atomic O adsorbed on TiN(111), with a full layer of F in the places of the next N, coverage 1.08 per nm²
functional: vdW-DF2
remark: an idealized termination; a bond of the surface opens
shortest interfacial O-Ti bond, adsorbate O to substrate Ti: 1.97 Å